Computed values

compound  symmetry  case  expt.  theory  remark  magnetic moment [μB/atom]
Ti4CoCu  P4/mmm  +1% biaxial strain in the (110) plane  -  r²SCAN+SOC  -  0.1
L12 GaFe3  Pm-3m, No. 221  -0.75% strain applied along the [111] axis  -  WC  -  1.7
PbCo2F6  P-31m  -  -  MS-PBEl  -  0.7
Al2CrZr3C2  P3m1, No. 156  -  -  PBEsol  -  0.1
HfFe2In  P4/mmm  on the lattice of TiFe2In  -  PBEsol  -  0.2
Ni3Co5Fe2  P3m1, No. 156  lattice fixed to that of Ru2Co5Ni3  -  BEEF-vdW  -  1.6
NiPdMn2Sb2  R3m, No. 160  (0001) in-plane biaxial strain of +2%  -  WC  -  1.3
RuTiPb2O6  P4/mmm, No. 123  -  -  TPSS  -  0.2
NiGaInScO6  R3, No. 146  -  -  mBEEF  -  0.1
C14H20MnN2O10  P-1, No. 2  -  -  LDA+U  -  0.1
InRh2Pu2  P4/mbm, No. 127  -  -  PBEsol+D3(BJ)  -  2.0
Pt2VS6  R-3, No. 148  ferromagnetic (10-10) planes stacked antiferromagnetically  -  r²SCAN  -  0.0
Pb3SnCo8Mn4  Pm-3m, No. 221  -1.6% strain applied along the [001] axis  -  PBEsol  -  1.3
Cr2Sr2O5  Pmmm, No. 47  ferromagnetic  -  PBEsol+U+SOC  doubtful  0.7
Ni2PdFe2Mn  Pmmm, No. 47  under an applied pressure of 1.5 GPa  -  PBEsol  -  0.0
FeSb2O6  P4_2/mnm, No. 136  -  -  r²SCAN  -  0.5
CoPd3  R-3m  -  CoPd3 (phase not stated): saturation moment per atom 0.84 μB  PBEsol  -  0.7
CdPt4U  F-43m, No. 216  -  -  PBEsol+SOC  not the ground state  0.2
Sn2Mn2Lu  I4/mmm, No. 139  lattice fixed to that of LuMn2Ge2  -  SCAN+rVV10  -  0.9
Ag2Au6Mn  C2/m, No. 12  -  -  LDA (VWN)  -  0.5
Ag2Ni  C2/m, No. 12  under an applied pressure of 16 GPa  -  WC  -  0.0
NiMnP  P4/nmm, No. 129  -  -  PBEsol  -  0.7
Ni2Co6Fe  Immm, No. 71  -  -  GAM  -  1.6
Mg2ZnCoF8  P-1  -  -  r²SCAN  -  0.2